Computed values

pristine Ru(0001), acetylacetone (enol) adsorbed, A = 1.01 nm² per cell / rev-vdW-DF2//r2SCAN+rVV10 (remark: this method missed its lab check on desorption) / adsorption energy of the intact molecule, negative when bound: -1.67 eV